crystal  space group  case  method  lowest optical phonon frequency at Γ (imaginary shown as negative) [cm⁻¹]
orthorhombic germanium monotelluride  Cmc2$_1$  in the SiTe lattice  HSE06+D3(BJ)  53.48